First-principles data

## LuKRbF5 [C2/m]
r2SCAN, of the electrons alone, at long wavelengths results
birefringence: 0.015
refractive index: 1.449

## PdNaCsP2 [C2/m]
r2SCAN, of the electrons alone, at long wavelengths results
birefringence: 0.842
refractive index: 2.357